Calculated properties

Calculations on Au_1/α-Al2O3(0001) (adatom on the bare support) with transition-state theory on PBEsol with r²SCAN+rVV10's prefactor (remark: the same calculation in r2SCAN+rVV10 missed its lab check on barriers) yield a rate per path of hopping in the easiest direction (25 °C) of 8.1e+07 s⁻¹, a rate per path of hopping in the easiest direction (100 °C) of 5.8e+08 s⁻¹, a rate per path of hopping in the easiest direction (250 °C) of 5.6e+09 s⁻¹ and a rate per path of hopping in the easiest direction (400 °C) of 1.9e+10 s⁻¹. With transition-state theory on r²SCAN+rVV10, we obtain for a single F adatom on graphene (remark: this method missed its lab check on barriers) a rate per path of hopping in the easiest direction (25 °C) of 4.1e+08 s⁻¹, a rate per path of hopping in the easiest direction (100 °C) of 4.2e+09 s⁻¹, a rate per path of hopping in the easiest direction (250 °C) of 6.1e+10 s⁻¹ and a rate per path of hopping in the easiest direction (400 °C) of 2.7e+11 s⁻¹. With transition-state theory on r²SCAN+rVV10 with RPBE's prefactor, we obtain for an isolated Cu adatom on Co(0001) covered with 0.25 ML of N (remark: not checked against measurements; the added element's arrangement is assumed) a rate per path of hopping in the easiest direction (25 °C) of 5.5e+09 s⁻¹, a rate per path of hopping in the easiest direction (100 °C) of 2e+10 s⁻¹ and a rate per path of hopping in the easiest direction (250 °C) of 8.7e+10 s⁻¹. With transition-state theory on PBEsol with r²SCAN+rVV10's prefactor, we obtain for a single Au adatom on Au(111) under 1.5% biaxial tensile strain (remark: not checked against measurements) a rate per path of hopping in the easiest direction (25 °C) of 3.5e+09 s⁻¹, a rate per path of hopping in the easiest direction (100 °C) of 1.2e+10 s⁻¹ and a rate per path of hopping in the easiest direction (250 °C) of 4.9e+10 s⁻¹. With transition-state theory on RPBE with PBEsol's prefactor, we obtain for a single Rh adatom on Rh(111) with 25% of the surface-layer atoms replaced by In (remark: not checked against measurements; the added element's arrangement is assumed) a rate per path of hopping in the easiest direction (25 °C) of 280 s⁻¹, a rate per path of hopping in the easiest direction (100 °C) of 25000 s⁻¹, a rate per path of hopping in the easiest direction (250 °C) of 4.2e+06 s⁻¹ and a rate per path of hopping in the easiest direction (400 °C) of 7.1e+07 s⁻¹. Calculations on a single Ru adatom on one layer of pseudomorphic Pd on Cu(100) with transition-state theory on RPBE with r²SCAN+rVV10's prefactor (remark: not checked against measurements; the adatom is metastable, as it's lower once it enters or rearranges the surface; the adatom is partly embedded, or the surface buckles under it; probably depends on the cell's size; the added element's arrangement is assumed) yield a rate per path of hopping in the easiest direction (25 °C) of 45 s⁻¹, a rate per path of hopping in the easiest direction (100 °C) of 6900 s⁻¹, a rate per path of hopping in the easiest direction (250 °C) of 2.2e+06 s⁻¹ and a rate per path of hopping in the easiest direction (400 °C) of 5.2e+07 s⁻¹. Calculations on F_1 on Ti(0001) with transition-state theory on r²SCAN+rVV10 with PBEsol's prefactor (remark: this method missed its lab check on barriers) yield a rate per path of hopping in the easiest direction (25 °C) of 140000 s⁻¹, a rate per path of hopping in the easiest direction (100 °C) of 4.7e+06 s⁻¹, a rate per path of hopping in the easiest direction (250 °C) of 2.6e+08 s⁻¹ and a rate per path of hopping in the easiest direction (400 °C) of 2.4e+09 s⁻¹. With transition-state theory on RPBE with r²SCAN+rVV10's prefactor, we obtain for Mo/Pt(2 ML)/Ru(0001) (single adatom, pseudomorphic film) (remark: not checked against measurements; the adatom is metastable, as it's lower once it enters or rearranges the surface; functionals disagree on its spin; the added element's arrangement is assumed) a rate per path of hopping in the easiest direction (25 °C) of 1.3e+10 s⁻¹ and a rate per path of hopping in the easiest direction (100 °C) of 3.7e+10 s⁻¹.